DFT results

bare Si(100) p(2×2) surface with tilted dimers, C atom (bonded to 2 F, and to 2 Si of the surface) of intact adsorbed CF2, θ = 0.85 nm⁻² / PBEsol ΔSCF on r2SCAN+rVV10 geometries / C 1s XPS peak position on a binding-energy scale zeroed at the adsorbate-free surface's vacuum level and calibrated with one measured line 292.41 eV
gaseous bis(ethylcyclopentadienyl)ruthenium (Ru(EtCp)2), C atom (bonded to 2 H and 2 C; one of 2 alike), one molecule in free space / RPBE ΔSCF on r2SCAN+rVV10 geometries (remark: its lab check passed, but lacked some of these elements) / binding energy Eb of the carbon 1s level with respect to the vacuum level on a scale anchored to one measured peak 290.36 eV / ΔBE(C 1s) vs. gas-phase CH4 (reference C bonded to 4 H) -0.48 eV
Ru(0001)-(2×2) with 0.25 ML of O in hcp sites, C atom (in C5H5Ru; bonded to H, 2 C and Ru; one of 5 alike) of the adsorbed product of the step RuCp2 → Ru(C5H5)* + C5H5*, θ = 0.99 nm⁻² / RPBE ΔSCF on r2SCAN+rVV10 geometries (remark: its lab check passed, but had no case like this; the product may have lower forms) / Fermi-referenced C 1s XPS binding energy calibrated to a single measured peak 284.53 eV
TiSi2(001) (Strukturbericht C54, clean surface), C atom (in C6H7; bonded to 3 H and C) of reacted Pt(MeCp)Me3 (split into C3H9Pt (on Si and Ti) and C6H7 (on Ti)), θ = 0.64 nm⁻² / RPBE ΔSCF on r2SCAN+rVV10 geometries (remark: its lab check passed, but had no case like this; the thin slab distorts; the surface is metastable, as it has a lower form; other products may be lower) / Fermi-referenced C 1s XPS binding energy calibrated to a single measured peak 285.24 eV
RuAl(110) (clean surface), C atom (bonded to H and 2 C; one of 2 alike) of intact adsorbed NiCp2, θ = 1.00 nm⁻² / r2SCAN ΔSCF on r2SCAN+rVV10 geometries (remark: its lab check passed, but had no case like this; partly dissociated, with a bond stretched by over 18%) / Fermi-referenced C 1s XPS binding energy calibrated to a single measured peak 283.76 eV
non-crystalline SiO2 carrying 4.1 OH per nm² of surface, C atom (in C7H11NZr; bonded to 3 H and N; one of 2 alike) of the adsorbed product of the step O-H* + O-Zr(C5H5)(NMe2)2* → (O)2Zr(C5H5)(NMe2)* + HNMe2 (earlier: ZrCp(NMe2)3 binds at O-H and loses NMe2 as HNMe2), θ = 0.69 nm⁻² / PBEsol ΔSCF on r2SCAN+rVV10 geometries (remark: its lab check passed, but had no case like this; one small patch, and a learned potential made the glass; the surface is metastable, as it has a lower form; the product may have lower forms) / C 1s XPS peak position on a binding-energy scale zeroed at the adsorbate-free surface's vacuum level and calibrated with one measured line 291.23 eV
(2×2) phase of fcc-site O on Ir(111) at 1/4 ML coverage, C atom (bonded to 2 H and C, and to Ir of the surface; one of 2 alike) of intact adsorbed C2H4, θ = 0.98 nm⁻² / r2SCAN ΔSCF on r2SCAN+rVV10 geometries / Fermi-referenced C 1s XPS binding energy calibrated to a single measured peak 283.57 eV
NiAl(110) (clean surface), C atom (bonded to 3 H and N; one of 3 alike) of intact adsorbed NMe3, θ = 1.08 nm⁻² / r2SCAN ΔSCF on r2SCAN+rVV10 geometries (remark: its lab check passed, but had no case like this; the hole is probably overscreened in this small cell) / Fermi-referenced C 1s XPS binding energy calibrated to a single measured peak 286.01 eV